Computed values

| Compound | Space group | Functional | Remark | Result |
|---|---|---|---|---|
| tetragonal MgGa₂O₄ (magnesium gallate) | P4₁22 | r2SCAN | signs depend on the cell's orientation | electro-optical coefficient r41 0.02 pm/V |
| SrAg2SiSe4 | I222 | r2SCAN and r2SCAN+rVV10 | signs depend on the cell's orientation | electro-optical coefficient r52 2.39 pm/V; electro-optical coefficient r41 1.85 pm/V; electro-optical coefficient r63 1.36 pm/V |